{"formula": "Nb4Ge3Sn", "sg": "Pm", "xc": "PET-OMAD-S (machine-learned potential)", "E_form [eV/atom]": -0.02}